Computed values

We ran r2SCAN+D3(BJ) on trigonal AsSI (P3m1) and found that its calculated minimum direct band gap is 1.709 eV.
We ran MS-PBEl on tetragonal Ti2AgCu (P4mm) (cell parameters taken from Hf2AgCu) and found that its mean density of states in a window of roughly ±0.2 eV centred on EF is 0.678 states/eV per atom and its average electron speed at the Fermi level is 3.259 10⁵ m/s.
When monoclinic ZrTiTe4 (C2/m) (at a pressure of 3 GPa) is calculated with LDA (VWN), the calculated Eg is 0.0 eV.
We ran DFT (PBEsol) on orthorhombic K2AgSb (Cmcm) ([100] axis strained uniaxially by -0.75%) and found that its lowest optical phonon frequency at Γ (imaginary shown as negative) is 57.51 1/cm, its ε∞ (isotropic average) is 7.569 and its directionally averaged long-wavelength refractive index is 2.751.
When Mn3Ir (Pm-3m) is calculated with DFT (r2SCAN), the mean density of states in a window of roughly ±0.2 eV centred on EF is 0.948 states/eV per atom, the average electron speed at the Fermi level is 2.985 10⁵ m/s, the spin polarization around the Fermi energy is -26.97 % and the maximum local spin moment is 4.053 Bohr magnetons. When Mn3Ir (Pm-3m) is measured, the ordered moment is 2.6 μB (L12 (AuCu3 type), for Mn).
We ran optPBE-vdW on rhombohedral SnTe (R-3m) (ε_biax = +1.5% in the (0001) plane, all other strains zero) (remark: without LO-TO splitting) and found that its highest Γ-point phonon frequency is 156 1/cm.
When monoclinic MgZn3Se2STe (Cm) is calculated with DFT (PBEsol), the lowest optical phonon frequency at Γ (imaginary shown as negative) is 63.03 1/cm.
We ran vdW-DF-C09 on AuO2F6 (P-1) and found that its total magnetic moment per atom is 0.1 μ_B/atom.
We ran PET-OMat-S (machine-learned potential) on orthorhombic Cr3Fe3Ir2N2 (Fmmm) and found that its cell volume per atom is 11 Å³ per atom.
We ran DFT (PBEsol) on YIn (Cmcm) and found that its lowest optical phonon frequency at Γ (imaginary shown as negative) is 68.27 1/cm.
When trigonal ZrSn3S4Se4 (P3m1) is calculated with r2SCAN+D3(BJ) (remark: doubtful), the direction-averaged hole mass mh (harmonic mean) is 0.590 mₑ.
We ran DFT (PBEsol) on cubic Mg3Ca (Fm-3m) and found that its dimensionless electron–phonon coupling λel-ph is 0.303 and its 300 K electron mean free path is 11.19 nm.
We ran GAM on hexagonal RbAgSe (P6_3/mmc) (remark: doubtful: the gap is so narrow that the bands may be inverted) and found that its electron effective mass is 0.05 mₑ.
We ran rVV10 on triclinic AsF4 (P1) (remark: without LO-TO splitting) and found that its highest Γ-point phonon frequency is 678 1/cm.
We ran DFT (r2SCAN) on trigonal Pt2Au (P-3m1) and found that its basal-plane resistivity due to electron-phonon scattering at 300 K is 10.24 μΩ-cm, its c-axis ρe-ph at 300 K is 11.06 μΩ-cm, its dimensionless electron–phonon coupling λel-ph is 0.471 and its 300 K electron mean free path is 7.596 nm.
When NaAlP2Se6 (C2) is calculated with rVV10, the electron effective mass is 0.25 mₑ.
We ran SCAN+rVV10 on hexagonal BaZnOS (P6_3mc) and found that its ΔHf is -2.0 eV/atom.
When monoclinic Au2InGaSe2Te2 (C2) is calculated with DFT (r2SCAN), the direction-averaged hole mass mh (harmonic mean) is 0.233 mₑ.
We ran hybrid DFT (HSE06) on CuAu-ordered CuAlSe2 and found that its calculated minimum direct band gap is 2.151 eV. Experiment gives CuAlSe2 (I-42d) a band gap of 2.67 eV (direct).
We ran r2SCAN+rVV10 on monoclinic TlNbOBr4 (C2) (shear strain of +1.8% between the [010] and [100] directions) and found that its average nearest-neighbor distance ⟨dNN⟩ is 2.438 angstrom, its d_min(Nb–first shell) is 1.767 angstrom and its longest Nb–neighbour distance in the first coordination sphere is 1.767 angstrom.
When Mg4SSe3 (Pm-3m) (-1.5% uniaxial strain along [001], other dimensions held) is calculated with hybrid DFT (HSE06), the calculated minimum direct band gap is 2.799 eV.
When tetragonal Na2BaSrAs2 (P-4m2) is calculated with DFT (PBEsol) (remark: doubtful), the low-frequency dielectric constant is 11.
We ran HSE12s on rhombohedral Zr2VAl3 (R-3m) ([0001] axis strained uniaxially by +2.4%) and found that its cell volume per atom is 18 Å³ per atom.
We ran DFT (PBEsol) on tetragonal PdCu4 (I4/m) and found that its ΔHf is -0.1 eV/atom.
When cubic LuPdCuSn (F-43m) (cell parameters taken from ScPdCuSn) is calculated with DFT (PBEsol), the calculated Eg is 0.0 eV.
We ran MACE-MPA-0 (machine-learned potential) on Nb3VCN2 (Immm) and found that its arithmetic mean of the Voigt and Reuss shear moduli is 117.2 GPa, its Hill Young's modulus EH is 307.0 GPa, its νH is 0.310, its polycrystalline longitudinal elastic wave velocity vl is 7.520 km/s, its speed of sound (shear waves, polycrystal) is 3.949 km/s and its elastic-constant Debye temperature TD is 579.7 K.
When Si4C3Ge (Pmm2) (at 12 GPa) is calculated with hybrid DFT (HSE06), the mean density of states in a window of roughly ±0.2 eV centred on EF is 0.086 states/eV per atom.
When monoclinic Ba2Er2O5 (C2/m) (under biaxial strain of +0.75% in the (010) plane) is calculated with r2SCANh, the maximum local spin moment is 2.962 Bohr magnetons.
When tetragonal Pd2FeAu (P4/mmm) is calculated with EAM (force field), the bulk modulus K is 173 GPa.
We ran LAK on hexagonal Zn2C (P6_3/mmc) (remark: doubtful: it includes the strain energy of another functional's geometry) and found that its ΔHf is 0.9 eV/atom.
We ran DFT (LDA) on Cd2SnGeP4 (I-4) (+1.2% biaxial strain in the (100) plane) and found that its calculated minimum direct band gap is 0.561 eV.
We ran HISS on rhombohedral AlGa3P3As (R3m) and found that its calculated minimum direct band gap is 2.738 eV.